In-Ga-Zn oxide (amorphous, 10:1:1 metal atomic ratio), O atom (neighbours Zn at 1.97 Å (which has 4 O), In at 2.09 Å (5 O), In at 2.20 Å (6 O), In at 2.20 Å (6 O)), defect-free, quenched sample 2, 1 eV broadening, energy scale calibrated to ZnO's measured peak; r2SCAN with a full core hole (remark: such values missed their lab check; a learned potential made the glass); E_onset (O K-edge, σ = 0.25 Mb) 532.07 eV; center of gravity of the O K-edge absorption from 528 to 548 eV 538.44 eV; energy of the 1st of 2 peaks in the oxygen K-edge X-ray absorption spectrum 534.1 eV; photon energy of O K-edge absorption peak 2 of 2 539.3 eV
amorphous In-Ga-Zn oxide (In:Ga:Zn = 2:1:1), In atom (bonded to 6 O; 3.80 Å from the defect) at an O vacancy holding one H (charge +1; as H on metal; the missing O was bonded to 1 In and 2 Ga; nearest metals Ga at 1.8 Å, In at 2.0 Å, Ga at 2.7 Å, Zn at 3.2 Å and In at 3.3 Å); r2SCAN meta-GGA (remark: not checked against measurements; a learned potential made the glass; without the cell's charged background, about 0.2 eV higher per unit of positive charge; with the core hole its sign may differ); ΔEB(In 1s, initial state) with respect to the pristine-film In average -0.12 eV; initial-state indium 1s core-electron binding energy minus that of the same atom without the defect 0.00 eV
In-Ga-Zn oxide (amorphous, 1:4:1 metal atomic ratio), Ga atom (bonded to 4 O; 3.35 Å from the defect) at an O vacancy holding one H (charge -1; as H on metal; the missing O was bonded to 1 In and 2 Ga; nearest metals Ga at 1.5 Å, In at 1.6 Å, Ga at 2.3 Å, Ga at 3.3 Å and Zn at 3.6 Å); r2SCAN meta-GGA (remark: such values missed their lab check; a learned potential made the glass; metals trap two of the electrons, and in HSE06 such forms are almost never as stable as charge +1; the sign means little, as η is near 1); ⁷¹Ga C_Q 14.3 MHz; quadrupolar asymmetry 0.91
Al2O3 film on (0001)-oriented 4H-SiC, Al atom (bonded to 6 O at 1.81 to 2.14 Å; 1.9 Å into the amorphous Al2O3 from the interface at the Si face (0001) of 4H-SiC) in a stack; r2SCAN ΔSCF on HSE06 geometries (remark: atoms' shifts narrowly missed their lab check; one small model of the interface; the frozen core made Al's shifts 12% off in test molecules); Al 2p core-electron binding energy shift (ΔCEBE), with the a-Al2O3 interior average set to zero -0.87 eV
reaction Rh(CH2CHCH2)3(g) + AlCl3(g) + 3 H2(g) → RhAl(s) + 3 CH3CHCH2(g) + 3 HCl(g); rev-vdW-DF2 (remark: this method missed its lab check, putting depositions too far uphill); reaction energy (electronic) -1.08 eV; reaction Gibbs energy at 200 °C with all gaseous species at partial pressures of 1 bar -2.01 eV; reaction Gibbs energy at 300 °C with all gaseous species at partial pressures of 1 bar -2.25 eV; reaction Gibbs energy at 400 °C with all gaseous species at partial pressures of 1 bar -2.49 eV
gaseous AlMeI, name: iodo(methyl)aluminium; PBE0-D3(BJ)//ωB97X-D3(BJ) (remark: not checked against measurements); vertical ionization energy 7.59 eV; vertical electron affinity 1.17 eV; adiabatic electron affinity EA_ad 1.67 eV; first VDE of the corresponding monoanion 2.02 eV
In-substituted rutile TiO2 (8-f.u. supercell, 2 In_Ti, 1 oxygen vacancy), lowest arrangement found, stress-free, space group Imm2, the ideal rutile cell's axes a ≤ b, single domain at 0 K and fixed strain; DFT-LDA (remark: the same calculation in r2SCAN+rVV10 missed its lab check; undoped rutile TiO2 comes out much too soft); Tr(ε_static)/3 33.5; static κ along the a axis 34.3; static permittivity εb 34.3; total (ionic + electronic) dielectric constant in the c direction 31.7
Y+Ta co-substituted Hf0.5Zr0.5O2 with the tetragonal P42/nmc structure (cation-site fractions: 3.12% Y, 3.12% Ta), stress-free, one quasi-random Hf15Zr15YTaO64 cell; HSE06 hybrid DFT (remark: the same calculation in r2SCAN+rVV10 missed its lab check; functionals disagree widely); mean strain-clamped static permittivity, electronic plus ionic 71.3; ε_min^S (static, smallest principal value) 18.7; middle eigenvalue of the static dielectric tensor at fixed strain 93.4; maximum principal value of the clamped static dielectric tensor (constant strain) 101.9